Calculated properties

According to PBEsol ΔSCF on r2SCAN+rVV10 geometries, a Ta atom (in C8H21N3Ta; bonded to 3 N, and to N of the surface) of the adsorbed product of the step N-Ta(NtBu)(NEt2)2* + NH3 → N-Ta(NtBu)(NH2)(NEt2)* + HNEt2 (earlier: Ta(NtBu)(NEt2)3 binds at N-H and loses NEt2 as HNEt2) on (0001) surface of β-Si<sub>3</sub>N<sub>4</sub> with NH<sub>2</sub> and NH coverages of 6.0 and 6.0 nm⁻² (coverage 0.67 × 10¹⁴ cm⁻²) (remark: not checked against measurements; the product may have lower forms; less sure for a transition metal in a compound) has a core-level Ta 4f7/2 binding-energy shift (relative to Ta bonded to 4 N in gaseous Ta(NtBu)(NEt2)3) of -0.45 eV. According to PBEsol ΔSCF on r2SCAN+rVV10 geometries, a surface Ta atom (bonded to 5 N, and to Cl of the adsorbate; 0.5 Å below the adsorbate-free surface's top heavy atom; one of 2 alike) beside reacted SOCl2 (split into OS (on Ta) and 2 × Cl (on Ta)) on uncovered, distorted (100) face of TaN in its cubic phase (coverage 0.65 × 10¹⁴ cm⁻²) (remark: its lab check passed, but had no case like this; the thin slab distorts; the surface is metastable, as it has a lower form; the slab is probably too thin, so it may be 0.4 eV off; other products may be lower) has a Ta 4f7/2 chemical shift referenced to the substrate's own Ta 4f7/2 line of 0.01 eV.